Relaxed structures from a DFT study of Pt on Mg's site in Mg3CdTe4 (P-43m)

They can include metastable forms and reference structures, such as a clean host or a free molecule. Learned potentials proposed many of the starting structures, and made any amorphous part.

A periodic cell (Cd6Mg17PtTe24, charge +2), relaxed in r2SCAN+rVV10:
48
Lattice="6.4584 -6.4584 6.4584 6.4584 -6.4584 -6.4584 6.4584 12.9167 0" pbc="T T T"
Cd 6.367 -6.306 -6.301
Te 8.106 1.603 -4.765
Te 11.279 4.855 -4.763
Te 8.2 -4.715 -4.613
Pt 6.458 -3.252 -3.339
Mg 9.804 -0.042 -3.343
Mg 9.579 6.497 -3.339
Mg 12.927 3.206 -3.232
Mg 9.856 -6.531 -3.14
Te 4.796 -4.575 -1.819
Te 8.109 -1.886 -1.843
Te 11.272 1.595 -1.662
Te 8.11 4.854 -1.667
Te 11.257 -11.217 -1.583
Te 8.091 -8.052 -1.646
Te 14.589 -1.657 -1.636
Te 4.835 1.592 -1.646
Te 11.438 -4.956 -1.539
Cd 6.424 -6.364 -0.136
Cd 6.493 -0.111 -0.142
Mg 9.785 -3.374 -0.003
Mg 16.154 -3.233 0.034
Mg 3.121 -3.088 0.005
Cd 12.898 -0.051 -0.04
Mg 9.688 3.223 -0.048
Mg 16.025 3.186 0.022
Mg 3.372 3.279 0.014
Cd 6.49 6.499 -0.041
Cd 13.013 -6.618 0.165
Te 8.129 1.516 1.521
Te 11.244 4.932 1.524
Te 8.046 -4.823 1.581
Te 11.246 -1.665 1.603
Te 4.875 -1.646 1.581
Te 14.401 1.681 1.642
Te 4.986 4.772 1.649
Te 8.127 8.115 1.609
Te 11.195 -8.199 1.868
Mg 6.462 -3.233 3.244
Mg 12.909 -3.211 3.22
Mg 9.686 -0.032 3.242
Mg 6.578 3.11 3.235
Mg 12.799 3.335 3.229
Mg 9.691 6.484 3.244
Mg 9.526 -6.391 3.327
Te 11.255 1.644 4.822
Te 8.121 -1.703 4.877
Te 14.391 4.946 4.915

A periodic cell (Cd6Mg17PtTe24, charge +2, atomic moments summing to 1.3 μB), relaxed in r2SCAN+rVV10 with forces of up to 0.12 eV/Å left:
48
Lattice="6.4584 -6.4584 6.4584 6.4584 -6.4584 -6.4584 6.4584 12.9167 0" pbc="T T T"
Te 8.085 1.672 -4.79
Te 11.289 4.777 -4.789
Te 8.023 -4.807 -4.603
Mg 9.802 0.07 -3.344
Mg 9.579 6.384 -3.342
Mg 9.784 -6.566 -3.153
Pt 6.458 -3.229 -3.206
Mg 12.978 3.19 -3.234
Te 4.871 -4.799 -1.838
Te 8.045 -1.659 -1.84
Te 14.581 -1.631 -1.65
Te 11.288 -11.242 -1.596
Te 8.153 -8.146 -1.587
Te 11.349 -4.899 -1.61
Te 11.307 1.629 -1.64
Te 4.772 1.683 -1.582
Te 8.076 4.815 -1.645
Cd 6.492 -6.485 -0.053
Mg 9.7 -3.293 -0.076
Mg 3.219 -3.173 -0.075
Mg 16.148 -3.236 -0.02
Cd 6.436 0.02 -0.049
Cd 12.919 -0.031 -0.024
Mg 9.691 3.224 -0.033
Cd 6.469 6.477 -0.025
Cd 13.018 -6.477 0.056
Cd 19.275 0.004 0.053
Mg 16.164 3.172 0.108
Mg 3.219 3.28 0.108
Te 8.071 -4.811 1.571
Te 4.851 -1.655 1.568
Te 11.231 -1.66 1.563
Te 8.136 1.563 1.582
Te 11.247 4.893 1.575
Te 8.149 8.108 1.567
Te 14.473 1.655 1.66
Te 4.909 4.798 1.661
Te 11.349 -8.11 1.861
Mg 6.461 -3.231 3.226
Mg 12.857 -3.199 3.223
Mg 9.698 -0.049 3.236
Mg 6.541 3.164 3.231
Mg 12.836 3.287 3.226
Mg 9.686 6.5 3.235
Mg 9.595 -6.355 3.317
Te 11.265 1.622 4.811
Te 14.484 4.887 4.847
Te 8.093 -1.68 4.863

A periodic cell (Cd6Mg17PtTe24, charge +4), relaxed in r2SCAN+rVV10 with forces of up to 0.11 eV/Å left:
48
Lattice="6.4584 -6.4584 6.4584 6.4584 -6.4584 -6.4584 6.4584 12.9167 0" pbc="T T T"
Te 8.05 1.641 -4.759
Te 7.927 -4.691 -4.688
Te 11.297 4.812 -4.748
Mg 9.794 0.043 -3.36
Mg 9.574 6.43 -3.341
Pt 6.438 -3.219 -3.191
Mg 12.95 3.162 -3.228
Mg 9.724 -6.505 -3.146
Te 4.921 -4.722 -1.762
Te 7.972 -1.723 -1.778
Te 11.267 -11.241 -1.64
Te 11.316 -4.871 -1.617
Te 14.579 -1.647 -1.608
Te 11.282 1.597 -1.644
Te 4.796 1.663 -1.626
Te 14.555 4.807 -1.624
Te 8.086 4.852 -1.643
Mg 9.686 3.228 -0.066
Cd 13.053 -6.433 -0.024
Mg 9.751 -3.317 0.022
Mg 16.137 -3.236 0.044
Mg 3.146 -3.127 0.024
Cd 12.921 -0.026 -0.025
Cd 19.193 -0.036 -0.025
Cd 6.367 0.077 0.042
Mg 16.081 3.128 0.005
Mg 3.266 3.335 -0.001
Cd 12.981 6.386 0.044
Cd 6.449 6.471 -0.021
Te 8.091 -4.833 1.608
Te 4.81 -1.619 1.613
Te 11.239 -1.619 1.594
Te 8.145 1.587 1.572
Te 11.22 4.87 1.579
Te 8.122 8.079 1.589
Te 14.457 1.685 1.672
Te 4.899 4.765 1.668
Te 11.399 -8.21 1.767
Mg 6.455 -3.226 3.21
Mg 12.873 -3.162 3.229
Mg 9.712 0.011 3.239
Mg 6.552 3.165 3.246
Mg 12.808 3.288 3.249
Mg 9.656 6.458 3.237
Mg 9.626 -6.405 3.318
Te 8.09 -1.658 4.814
Te 14.489 4.879 4.846
Te 11.254 1.643 4.859

A periodic cell (Cd6Mg17PtTe24), relaxed in r2SCAN+rVV10:
48
Lattice="6.4584 -6.4584 6.4584 6.4584 -6.4584 -6.4584 6.4584 12.9167 0" pbc="T T T"
Cd 6.481 -6.386 -6.268
Te 11.36 -1.614 -4.796
Te 11.299 4.745 -4.821
Te 8.121 -4.87 -4.484
Mg 9.801 0.138 -3.321
Mg 9.578 6.317 -3.321
Mg 9.846 -6.61 -3.179
Pt 6.461 -3.234 -3.22
Mg 13.034 3.232 -3.234
Te 8.118 -1.595 -1.96
Te 11.262 8.047 -1.959
Te 14.572 -1.615 -1.676
Te 8.207 -8.159 -1.551
Te 11.368 -4.911 -1.589
Te 11.345 1.688 -1.633
Te 8.037 4.762 -1.634
Te 11.319 -11.249 -1.528
Te 4.719 1.694 -1.547
Cd 6.428 -6.415 -0.193
Mg 3.299 -3.226 -0.197
Mg 9.623 -3.237 -0.197
Cd 6.499 -0.053 -0.189
Mg 16.147 -3.235 -0.053
Cd 12.892 -0.038 -0.015
Mg 9.689 3.223 0.012
Cd 6.493 6.487 -0.013
Mg 9.764 -9.699 0.211
Cd 12.894 -6.548 0.195
Mg 3.162 3.233 0.213
Te 8.027 -4.775 1.511
Te 4.896 -1.691 1.513
Te 14.535 -4.753 1.636
Te 11.185 -1.678 1.554
Te 8.095 1.546 1.577
Te 11.283 4.907 1.57
Te 8.194 8.133 1.552
Te 14.476 1.611 1.66
Te 11.255 -8.056 1.988
Mg 6.461 -3.234 3.239
Mg 12.804 -3.238 3.225
Mg 9.646 -0.072 3.249
Mg 6.505 3.164 3.224
Mg 12.87 3.29 3.22
Mg 9.733 6.523 3.244
Mg 9.533 -6.307 3.288
Te 11.27 1.606 4.786
Te 8.062 -1.679 4.934
Te 14.469 4.903 4.866

A periodic cell (Cd6Mg17PtTe24, atomic moments summing to 1.4 μB), relaxed in r2SCAN+rVV10 with forces of up to 0.10 eV/Å left:
48
Lattice="6.4584 -6.4584 6.4584 6.4584 -6.4584 -6.4584 6.4584 12.9167 0" pbc="T T T"
Cd 6.468 -6.412 -6.366
Te 11.329 -1.634 -4.805
Te 8.091 1.635 -4.801
Te 11.285 4.818 -4.796
Te 8.175 -4.867 -4.702
Pt 6.467 -3.245 -3.483
Mg 9.773 -6.536 -3.17
Mg 9.662 -0.048 -3.243
Mg 12.933 3.202 -3.232
Mg 9.717 6.505 -3.238
Te 4.932 -4.673 -1.779
Te 7.986 -1.787 -1.787
Te 8.115 4.847 -1.653
Te 11.29 -11.264 -1.578
Te 11.338 -4.868 -1.597
Te 14.571 -1.644 -1.644
Te 11.265 1.6 -1.649
Te 4.82 1.66 -1.608
Te 14.563 4.794 -1.612
Cd 6.446 -6.396 -0.098
Mg 9.658 -3.266 -0.062
Mg 3.259 -3.196 -0.057
Cd 6.481 -0.07 -0.096
Mg 16.149 -3.234 0.014
Cd 12.907 -0.024 -0.01
Mg 9.69 3.225 -0.012
Cd 6.478 6.47 -0.009
Cd 12.908 -6.524 0.098
Mg 3.241 3.231 0.067
Mg 16.143 3.227 0.073
Te 8.062 -4.809 1.613
Te 4.862 -1.654 1.612
Te 11.235 -1.656 1.601
Te 8.097 1.58 1.585
Te 11.281 4.876 1.581
Te 8.139 8.108 1.603
Te 14.508 1.627 1.652
Te 11.214 -8.063 1.778
Mg 12.901 -3.209 3.223
Mg 9.669 -0.025 3.24
Mg 6.494 3.183 3.223
Mg 12.881 3.267 3.219
Mg 9.711 6.479 3.241
Mg 9.608 -6.384 3.293
Mg 6.46 -3.233 3.251
Te 11.272 1.632 4.818
Te 8.089 -1.657 4.876
Te 14.498 4.857 4.855

A periodic cell (Cd6Mg17PtTe24, charge -2), relaxed in r2SCAN+rVV10 with forces of up to 0.11 eV/Å left:
48
Lattice="6.4584 -6.4584 6.4584 6.4584 -6.4584 -6.4584 6.4584 12.9167 0" pbc="T T T"
Te 11.294 4.833 -4.86
Te 8.009 -4.751 -4.766
Te 11.239 -1.631 -4.836
Mg 9.612 -6.42 -3.3
Pt 6.441 -3.254 -3.233
Mg 12.867 -3.224 -3.235
Mg 9.594 -0.048 -3.191
Mg 12.907 3.247 -3.236
Mg 9.758 6.49 -3.196
Te 4.889 -4.77 -1.706
Te 11.228 -4.804 -1.66
Te 7.999 -1.714 -1.718
Te 11.26 1.628 -1.651
Te 8.093 4.811 -1.656
Te 8.129 11.241 -1.664
Te 14.536 -1.643 -1.638
Te 4.807 1.615 -1.633
Te 14.541 4.822 -1.637
Mg 9.595 -3.187 -0.051
Cd 6.517 -0.066 -0.062
Cd 12.847 6.507 -0.056
Mg 9.738 -9.632 0.016
Cd 12.768 -6.511 0.014
Mg 3.3 -3.283 -0.042
Mg 16.135 -3.24 0.017
Cd 0.131 0.033 0.005
Cd 12.901 0.006 0.005
Mg 3.159 3.163 0.018
Mg 9.679 3.224 0.009
Cd 6.459 6.431 0.01
Te 8.083 -4.839 1.63
Te 14.519 -4.848 1.604
Te 4.815 -1.626 1.63
Te 11.264 -1.643 1.63
Te 8.072 1.647 1.646
Te 14.572 1.616 1.614
Te 8.09 8.085 1.634
Te 11.348 -8.186 1.697
Te 11.284 4.798 1.65
Mg 9.741 -6.512 3.155
Mg 12.896 -3.266 3.225
Mg 6.449 -3.232 3.214
Mg 9.661 -0.01 3.231
Mg 12.944 3.203 3.221
Mg 9.697 6.457 3.235
Te 8.07 -1.626 4.829
Te 11.281 1.622 4.824
Te 11.291 8.075 4.83

A periodic cell (Cd6Mg17PtTe24, charge -1, atomic moments summing to 0.7 μB), relaxed in r2SCAN+rVV10:
48
Lattice="6.4584 -6.4584 6.4584 6.4584 -6.4584 -6.4584 6.4584 12.9167 0" pbc="T T T"
Cd 6.522 -6.414 -6.358
Te 11.293 -1.625 -4.818
Te 11.287 4.787 -4.838
Te 8.085 -4.83 -4.654
Mg 9.697 0.046 -3.252
Mg 9.734 -6.523 -3.246
Pt 6.459 -3.251 -3.236
Mg 12.966 3.237 -3.235
Mg 9.657 6.398 -3.249
Te 8.063 -1.639 -1.822
Te 11.283 8.089 -1.819
Te 14.544 -1.633 -1.661
Te 11.302 -11.28 -1.583
Te 8.149 -8.132 -1.6
Te 11.293 -4.866 -1.621
Te 4.752 1.659 -1.604
Te 11.298 1.662 -1.64
Te 8.051 4.78 -1.646
Mg 3.285 -3.26 -0.117
Mg 9.603 -3.212 -0.126
Cd 6.491 -0.052 -0.132
Cd 12.863 6.497 -0.139
Mg 16.138 -3.237 -0.025
Cd 12.889 -0.018 -0.006
Mg 9.674 3.224 0.012
Cd 6.466 6.458 -0.005
Mg 9.747 -9.678 0.111
Cd 12.835 -6.532 0.109
Mg 3.157 3.203 0.104
Te 8.043 -4.809 1.561
Te 14.527 -4.802 1.617
Te 4.856 -1.668 1.563
Te 11.213 -1.658 1.59
Te 8.072 1.596 1.61
Te 14.521 1.606 1.636
Te 11.281 4.853 1.607
Te 8.131 8.103 1.594
Te 11.284 -8.117 1.825
Mg 9.623 -6.411 3.215
Mg 12.843 -3.251 3.213
Mg 6.45 -3.239 3.222
Mg 9.643 -0.037 3.237
Mg 6.445 3.192 3.225
Mg 12.905 3.247 3.214
Mg 9.708 6.484 3.238
Te 11.27 1.616 4.798
Te 14.518 4.842 4.829
Te 8.054 -1.653 4.873

A periodic cell (Cd6Mg17PtTe24, charge +1, atomic moments summing to 0.7 μB), relaxed in r2SCAN+rVV10 with forces of up to 0.12 eV/Å left:
48
Lattice="6.4584 -6.4584 6.4584 6.4584 -6.4584 -6.4584 6.4584 12.9167 0" pbc="T T T"
Cd 6.426 -6.403 -6.311
Te 8.101 1.675 -4.784
Te 11.292 4.783 -4.782
Te 8.188 -4.906 -4.55
Pt 6.468 -3.237 -3.487
Mg 9.758 0.028 -3.306
Mg 9.632 6.43 -3.305
Mg 12.985 3.199 -3.228
Mg 9.87 -6.635 -3.126
Te 4.917 -4.712 -1.903
Te 8.011 -1.748 -1.911
Te 14.587 -1.627 -1.657
Te 8.159 -8.15 -1.569
Te 11.385 -4.916 -1.582
Te 11.299 1.625 -1.643
Te 4.785 1.694 -1.569
Te 8.093 4.828 -1.645
Te 11.301 -11.236 -1.537
Cd 6.458 -6.412 -0.137
Mg 9.671 -3.286 -0.131
Mg 3.26 -3.173 -0.129
Cd 6.482 -0.052 -0.14
Mg 16.157 -3.23 -0.014
Cd 12.908 -0.036 -0.017
Mg 9.696 3.228 -0.014
Cd 6.49 6.49 -0.013
Mg 9.706 -9.707 0.159
Cd 12.963 -6.525 0.157
Mg 3.235 3.253 0.155
Te 8.039 -4.775 1.553
Te 4.896 -1.681 1.551
Te 11.211 -1.675 1.561
Te 8.122 1.537 1.562
Te 11.269 4.923 1.559
Te 8.178 8.135 1.565
Te 14.467 1.64 1.669
Te 4.927 4.817 1.674
Te 11.208 -8.013 1.927
Mg 12.864 -3.198 3.224
Mg 9.677 -0.061 3.249
Mg 6.546 3.149 3.228
Mg 12.845 3.305 3.222
Mg 9.716 6.521 3.248
Mg 9.524 -6.277 3.342
Mg 6.466 -3.228 3.258
Te 11.269 1.623 4.805
Te 8.09 -1.682 4.921
Te 14.462 4.91 4.87

A periodic cell (Cd6Mg17PtTe24, charge +1, atomic moments summing to 2 μB), relaxed in r2SCAN+rVV10:
48
Lattice="6.4584 -6.4584 6.4584 6.4584 -6.4584 -6.4584 6.4584 12.9167 0" pbc="T T T"
Te 11.315 -1.645 -4.814
Te 8.081 1.643 -4.805
Te 11.298 4.812 -4.804
Te 8.003 -4.763 -4.75
Mg 9.69 -0.015 -3.275
Mg 9.689 6.47 -3.274
Mg 9.675 -6.463 -3.187
Pt 6.456 -3.23 -3.222
Mg 12.935 3.192 -3.232
Te 4.914 -4.761 -1.693
Te 8.008 -1.705 -1.695
Te 11.273 1.599 -1.651
Te 8.112 4.848 -1.654
Te 11.299 -4.853 -1.623
Te 14.569 -1.649 -1.639
Te 4.808 1.66 -1.608
Te 14.572 4.791 -1.614
Cd 6.497 -6.48 0
Cd 12.974 -6.462 -0.001
Mg 9.687 -3.28 -0.008
Mg 3.232 -3.184 -0.012
Mg 16.151 -3.235 0.009
Cd 6.424 0.006 0.002
Cd 12.924 -0.018 -0.018
Cd 19.325 -0.004 -0.001
Mg 9.69 3.223 -0.035
Mg 16.157 3.176 0.025
Mg 3.222 3.276 0.028
Cd 6.465 6.464 -0.018
Te 8.108 -4.85 1.641
Te 4.809 -1.618 1.642
Te 11.26 -1.644 1.599
Te 8.112 1.608 1.598
Te 14.521 1.642 1.645
Te 11.265 4.841 1.598
Te 8.121 8.094 1.597
Te 11.37 -8.155 1.703
Mg 6.462 -3.231 3.222
Mg 12.901 -3.201 3.23
Mg 9.703 -0.005 3.217
Mg 6.492 3.199 3.226
Mg 12.884 3.253 3.226
Mg 9.68 6.458 3.219
Mg 9.705 -6.458 3.272
Te 8.077 -8.069 4.832
Te 4.826 -4.823 4.813
Te 8.101 -1.641 4.812
Te 11.276 1.634 4.822

A periodic cell (Cd6Mg17PtTe24, charge +3, atomic moments summing to 0.6 μB), relaxed in r2SCAN+rVV10 with forces of up to 0.12 eV/Å left:
48
Lattice="6.4584 -6.4584 6.4584 6.4584 -6.4584 -6.4584 6.4584 12.9167 0" pbc="T T T"
Te 8.099 1.617 -4.767
Te 11.282 4.839 -4.766
Te 8.077 -4.692 -4.653
Mg 9.822 0 -3.356
Mg 9.56 6.456 -3.352
Pt 6.455 -3.237 -3.242
Mg 12.928 3.194 -3.233
Mg 9.802 -6.518 -3.145
Te 4.833 -4.648 -1.795
Te 8.082 -1.818 -1.81
Te 8.102 4.846 -1.655
Te 11.261 -11.223 -1.61
Te 8.091 -8.072 -1.644
Te 11.396 -4.929 -1.573
Te 14.59 -1.652 -1.63
Te 4.833 1.611 -1.643
Te 11.28 1.599 -1.649
Cd 6.468 -6.438 -0.056
Cd 6.455 -0.035 -0.062
Mg 9.69 3.225 -0.051
Mg 9.788 -3.365 0.02
Mg 16.152 -3.236 0.025
Mg 3.126 -3.102 0.025
Cd 12.915 -0.041 -0.037
Mg 16.041 3.161 0.004
Mg 3.349 3.297 0
Cd 6.475 6.489 -0.039
Cd 13.056 -6.543 0.076
Cd 19.242 0.072 0.071
Te 8.147 1.538 1.545
Te 11.231 4.915 1.547
Te 8.069 -4.833 1.595
Te 11.258 -1.653 1.596
Te 4.851 -1.632 1.593
Te 8.116 8.103 1.603
Te 14.424 1.691 1.654
Te 4.962 4.761 1.658
Te 11.298 -8.218 1.817
Mg 6.46 -3.233 3.229
Mg 12.906 -3.199 3.219
Mg 9.707 -0.03 3.238
Mg 6.58 3.125 3.241
Mg 12.797 3.322 3.235
Mg 9.673 6.482 3.241
Mg 9.577 -6.403 3.323
Te 8.119 -1.699 4.848
Te 11.257 1.639 4.828
Te 14.438 4.915 4.882

A periodic cell (Cd6Mg17PtTe24, charge +3, atomic moments summing to 0.7 μB), relaxed in r2SCAN+rVV10 with forces of up to 0.12 eV/Å left:
48
Lattice="6.4584 -6.4584 6.4584 6.4584 -6.4584 -6.4584 6.4584 12.9167 0" pbc="T T T"
Te 11.32 -1.654 -4.797
Te 8.047 1.692 -4.779
Te 11.314 4.77 -4.778
Te 7.987 -4.84 -4.642
Mg 9.735 0.054 -3.351
Pt 6.453 -3.225 -3.307
Mg 9.636 6.414 -3.343
Mg 12.975 3.137 -3.239
Mg 9.755 -6.584 -3.142
Te 5.007 -4.752 -1.791
Te 7.893 -1.685 -1.797
Te 11.271 1.597 -1.651
Te 8.103 4.856 -1.652
Te 11.295 -11.261 -1.617
Te 11.287 -4.86 -1.642
Te 14.573 -1.634 -1.648
Te 4.765 1.736 -1.593
Te 14.6 4.735 -1.598
Mg 9.681 -3.275 -0.058
Mg 3.217 -3.168 -0.059
Mg 9.686 3.226 -0.052
Cd 6.556 -6.546 0.01
Cd 13.027 -6.385 -0.027
Mg 16.141 -3.23 -0.008
Cd 19.248 -0.082 -0.037
Cd 12.927 -0.02 -0.03
Cd 6.352 0.093 0.012
Cd 6.447 6.468 -0.028
Mg 16.173 3.143 0.078
Mg 3.182 3.318 0.077
Te 8.153 8.085 1.549
Te 8.075 -4.8 1.584
Te 4.826 -1.648 1.585
Te 11.213 -1.624 1.552
Te 8.12 1.596 1.58
Te 11.247 4.868 1.574
Te 14.499 1.651 1.661
Te 11.363 -8.074 1.827
Mg 6.45 -3.226 3.218
Mg 12.851 -3.134 3.223
Mg 9.691 -0.012 3.228
Mg 6.514 3.193 3.225
Mg 12.846 3.265 3.221
Mg 9.68 6.477 3.222
Mg 9.612 -6.319 3.318
Te 8.073 -8.051 4.803
Te 8.066 -1.648 4.839
Te 11.26 1.633 4.82

A periodic cell (Cd6Mg17PtTe24, charge +2), relaxed in r2SCAN+rVV10 with forces of up to 0.11 eV/Å left:
48
Lattice="6.4584 -6.4584 6.4584 6.4584 -6.4584 -6.4584 6.4584 12.9167 0" pbc="T T T"
Te 11.252 -1.609 -4.772
Te 11.327 4.683 -4.795
Te 7.982 -5 -4.594
Pt 6.479 -3.251 -3.401
Mg 9.64 0.073 -3.296
Mg 9.694 6.341 -3.318
Mg 13.005 3.094 -3.224
Mg 9.732 -6.678 -3.091
Te 5.104 -4.847 -1.847
Te 7.754 -1.608 -1.809
Te 14.545 -1.637 -1.661
Te 11.323 -11.31 -1.571
Te 11.209 -4.844 -1.647
Te 11.257 1.595 -1.631
Te 8.084 4.837 -1.628
Te 4.68 1.812 -1.528
Te 14.639 4.624 -1.509
Mg 3.334 -3.238 -0.145
Mg 9.541 -3.226 -0.131
Cd 12.954 -6.331 0.004
Mg 16.126 -3.25 -0.041
Cd 12.903 -0.038 -0.009
Cd 6.285 0.131 0.025
Mg 9.669 3.215 -0.013
Cd 13.02 6.333 0.002
Cd 6.438 6.467 -0.001
Mg 9.819 -9.8 0.2
Mg 3.058 3.314 0.186
Te 11.147 -1.649 1.533
Te 8.198 8.086 1.523
Te 8.049 -4.799 1.587
Te 4.816 -1.678 1.594
Te 8.072 1.602 1.61
Te 11.26 4.84 1.602
Te 14.48 -4.717 1.679
Te 14.538 1.573 1.683
Te 11.371 -7.984 1.889
Mg 6.435 -3.24 3.244
Mg 12.795 -3.125 3.241
Mg 9.644 -0.038 3.235
Mg 6.446 3.21 3.225
Mg 12.88 3.216 3.208
Mg 9.69 6.475 3.234
Mg 9.612 -6.275 3.331
Te 8.127 -8.106 4.772
Te 11.255 1.606 4.798
Te 8.009 -1.628 4.883
Cd 12.846 6.282 6.426

A periodic cell (Cd6Mg17PtTe24, charge +1, atomic moments summing to 0.7 μB), relaxed in r2SCAN+rVV10 with forces of up to 0.11 eV/Å left:
48
Lattice="6.4584 -6.4584 6.4584 6.4584 -6.4584 -6.4584 6.4584 12.9167 0" pbc="T T T"
Cd 6.37 -6.37 -6.365
Te 8.069 1.561 -4.782
Te 11.233 4.823 -4.808
Te 8.076 -4.757 -4.71
Pt 6.445 -3.215 -3.281
Mg 9.727 -0.076 -3.275
Mg 12.887 3.205 -3.255
Mg 9.604 6.497 -3.33
Mg 9.746 -6.477 -3.201
Mg 6.451 3.215 -3.225
Te 4.79 -4.621 -1.812
Te 8.094 -1.824 -1.719
Te 11.251 1.596 -1.663
Te 8.1 4.85 -1.667
Te 14.517 4.849 -1.671
Te 14.547 -1.673 -1.644
Te 4.825 1.576 -1.638
Te 17.685 1.647 -1.628
Te 11.363 -4.956 -1.546
Cd 6.422 -6.358 -0.137
Cd 6.492 -0.098 -0.083
Mg 9.753 -3.33 0.019
Mg 16.103 -3.27 0.021
Mg 3.142 -3.118 -0.012
Cd 12.866 -0.059 -0.04
Mg 3.29 3.215 0.015
Mg 9.667 3.218 -0.038
Mg 16.014 3.165 -0.027
Cd 6.448 6.463 -0.031
Cd 12.941 -6.643 0.136
Te 11.244 4.914 1.52
Te 8.055 -4.851 1.603
Te 11.253 -1.666 1.641
Te 4.831 -1.638 1.608
Te 8.102 1.558 1.571
Te 14.405 1.648 1.617
Te 4.9 4.764 1.643
Te 8.095 8.102 1.594
Te 11.175 -8.265 1.78
Mg 6.433 -3.257 3.228
Mg 9.656 -0.034 3.246
Mg 6.497 3.118 3.246
Mg 12.802 3.297 3.2
Mg 9.653 6.45 3.215
Mg 9.583 -6.458 3.296
Te 11.24 1.635 4.814
Te 8.087 -1.713 4.856
Te 14.404 4.889 4.865

A periodic cell (Cd6Mg17PtTe24, atomic moments summing to 1.4 μB), relaxed in r2SCAN+rVV10 with forces of up to 0.11 eV/Å left:
48
Lattice="6.4584 -6.4584 6.4584 6.4584 -6.4584 -6.4584 6.4584 12.9167 0" pbc="T T T"
Cd 6.468 -6.47 -6.428
Te 11.249 -1.626 -4.835
Te 11.295 4.782 -4.823
Te 7.928 -4.745 -4.684
Pt 6.199 -3.235 -3.262
Mg 9.6 -0.029 -3.262
Mg 9.604 -6.478 -3.232
Mg 12.93 3.168 -3.24
Mg 9.72 6.433 -3.225
Te 7.91 -1.741 -1.789
Te 11.226 -4.801 -1.71
Te 14.54 -1.654 -1.663
Te 11.253 1.579 -1.662
Te 8.078 4.81 -1.655
Te 4.961 -4.922 -1.621
Te 1.656 -1.639 -1.631
Te 4.75 1.684 -1.588
Te 14.583 4.727 -1.612
Cd 12.919 -6.363 -0.095
Mg 3.292 -3.27 -0.061
Mg 9.582 -3.25 -0.086
Cd 6.41 -0.037 -0.068
Mg 16.142 -3.233 -0.015
Cd 12.921 -0.014 -0.009
Mg 9.67 3.193 -0.029
Cd 12.963 6.334 0.05
Cd 6.446 6.443 -0.014
Mg 9.767 -9.715 0.056
Mg 3.111 3.25 0.069
Te 11.372 -8.001 1.603
Te 8.08 -4.845 1.632
Te 14.516 -4.786 1.624
Te 11.222 -1.664 1.556
Te 4.784 -1.631 1.621
Te 8.065 1.584 1.585
Te 14.568 1.614 1.646
Te 11.255 4.762 1.648
Te 8.122 8.071 1.586
Mg 9.706 -6.444 3.236
Mg 6.431 -3.234 3.212
Mg 12.846 -3.217 3.218
Mg 9.682 -0.022 3.193
Mg 6.448 3.22 3.175
Mg 12.926 3.208 3.243
Mg 9.686 6.446 3.22
Te 8.066 -1.626 4.799
Te 11.265 1.611 4.809
Te 11.298 8.06 4.827

A periodic cell (Cd6Mg17PtTe24, charge -1, atomic moments summing to 0.7 μB), relaxed in r2SCAN+rVV10 with forces of up to 0.16 eV/Å left:
48
Lattice="6.4584 -6.4584 6.4584 6.4584 -6.4584 -6.4584 6.4584 12.9167 0" pbc="T T T"
Cd 6.549 -6.361 -6.342
Te 11.305 4.787 -4.872
Te 11.299 -1.61 -4.825
Te 8.038 -4.749 -4.605
Mg 9.712 -6.478 -3.279
Mg 9.717 0.091 -3.282
Mg 9.632 6.369 -3.31
Mg 12.91 -3.241 -3.224
Mg 12.989 3.26 -3.249
Pt 6.449 -3.207 -3.001
Te 8.11 -1.559 -1.769
Te 11.246 8.033 -1.804
Te 14.556 -1.601 -1.669
Te 11.311 1.694 -1.655
Te 8.055 4.783 -1.651
Te 11.311 -11.256 -1.583
Te 8.176 -8.118 -1.612
Te 11.299 -4.865 -1.63
Te 4.727 1.67 -1.598
Mg 3.296 -3.237 -0.147
Mg 9.621 -3.214 -0.127
Mg 16.14 -3.231 -0.05
Cd 6.468 -0.01 -0.104
Cd 12.885 6.486 -0.141
Cd 12.887 0.003 -0.016
Mg 9.687 3.239 0.013
Cd 6.48 6.474 -0.008
Mg 9.772 -9.644 0.119
Cd 12.82 -6.539 0.118
Mg 3.138 3.216 0.116
Te 8.039 -4.794 1.548
Te 14.519 -4.781 1.601
Te 11.227 -1.651 1.587
Te 4.843 -1.65 1.557
Te 8.078 1.625 1.619
Te 14.518 1.635 1.623
Te 11.289 4.867 1.609
Te 8.15 8.124 1.579
Te 11.317 -8.132 1.866
Mg 9.626 -6.408 3.189
Mg 12.835 -3.251 3.225
Mg 6.448 -3.218 3.212
Mg 9.645 -0.036 3.228
Mg 12.91 3.268 3.225
Mg 9.724 6.515 3.231
Te 8.059 -8.04 4.832
Te 11.278 1.615 4.786
Te 8.052 -1.641 4.867
